{"formula": "bare Ir(111) slab", "case": "surface Ir atom (bonded to 9 Ir, and to N of the adsorbate; 0.2 Å above the adsorbate-free surface's top heavy atom) beside reacted ZrCp(NMe2)3 (split into C9H17N2Zr (on Ir) and C2H6N (on Ir)), areal coverage of 0.98 per square nanometer", "xc": "r2SCAN+rVV10", "remark": "other products may be lower", "min. Ir-Ir bond distance [Å]": 2.70, "largest bonded Ir–Ir distance [Å]": 2.82, "Ir(surface)-N(adsorbate) bond distance [Å]": 1.97}